Within GGA-PBEsol, cubic W3Ir in No. 223 is found to have a ΔH_f of -0.02 eV per atom.
tetragonal InAl4P5 in No. 119 was studied in r²SCAN+D3(BJ) (remark: without LO-TO splitting), where its ω_max(Γ) equals 479 cm-1.
Within HSE, trigonal SrFeIrSe6 in No. 149 (remark: doubtful; without LO-TO splitting) is found to have an ω_max(Γ) of 221 cm-1.
trigonal HfTiPtS6 in No. 156 was studied in rVV10 (remark: without LO-TO splitting), where its ω_max(Γ) equals 331 cm-1.
Within HSE, InGa2BN4 in R3m is found to have a calculated min. direct gap of 2.100 eV.
hexagonal WV2C2Si in No. 194 (constrained to the WTi2C2Si lattice) was studied in HSE, where its calculated band gap equals 0.00 eV.
rhombohedral HgZn3S2Te2 in No. 160 was studied in vdW-DF3-opt1, where its mean atomic volume equals 25.1 A^3/atom.
Within PET-OMAD-S (machine-learned potential), Ag3PO4 in P-3m1 (+0.5% uniaxial strain along [11-20]) is found to have a strain-induced change in total energy of 0.070 meV/atom and a uniaxial stress σ (positive in tension) of 0.329 GPa.